Calculated properties

In₂Ga₂SSe₃ [P1], neutral V_Se defect (site 4 of 6), 32-atom cell, from the pure elements by mBEEF (remark: doubtful: it includes the strain energy of another functional's geometry) → formation energy 2.28 eV
ordered Sn₀.₃₁₂₅Ge₀.₆₈₇₅ [P1], neutral V_Sn defect (site 1 of 5), 48-atom cell, Ge-rich by BEEF-vdW (remark: doubtful: it includes the strain energy of another functional's geometry) → formation energy -0.70 eV
ScCu4Al [F-43m], neutral N interstitial, 24-atom cell, from the pure elements by optB88-vdW (remark: doubtful: it includes the strain energy of another functional's geometry) → formation energy 0.07 eV
SrTi2O5 [C2], neutral Ti vacancy (site 3 of 3), 48-atom cell, from the pure elements by DFT (PBEsol) → formation energy 14.03 eV
InGa₂Al₂N₅ [Imm2], neutral Oᵢ defect, 30-atom cell, from the pure elements by DFT (LDA) (remark: doubtful: it includes the strain energy of another functional's geometry) → formation energy 0.62 eV
AlB₄P₃As₂ [R3m], neutral Al_B defect (site 4 of 4), 70-atom cell, from the pure elements by hybrid DFT (HSE06) (remark: doubtful: it includes the strain energy of another functional's geometry) → formation energy -0.36 eV
Mg6Ag2Ga [P-3m1], neutral Mg vacancy (next to 3 Ag, 1 Ga and 10 Mg), 36-atom cell, from the pure elements by DFT (r2SCAN) (remark: doubtful) → formation energy 0.45 eV
Y3AlO6 [R-3], neutral O vacancy (next to 1 Al), 40-atom cell, from the pure elements by DFT (r2SCAN) → formation energy 7.20 eV
Zr₄Ti₃N₇ [P1̄], neutral Zr_Ti defect (site 1 of 2), 28-atom cell, from the pure elements by DFT (r2SCAN) → formation energy 0.04 eV
NaYP₂S₆ [P1̄], neutral V_S defect (site 3 of 6), 40-atom cell, from the pure elements by GAM (remark: doubtful: it includes the strain energy of another functional's geometry) → formation energy 1.30 eV
Sr₃AuIn₃Ge₂ [P31m], neutral V_Ge defect, 27-atom cell, from the pure elements by hybrid DFT (HSE06) (remark: doubtful: it includes the strain energy of another functional's geometry) → formation energy 1.01 eV
Y5SnTe4 [I4/m], neutral Y vacancy (next to 1 Sn and 5 Te), 30-atom cell, from the pure elements by DFT (r2SCAN) → formation energy 0.99 eV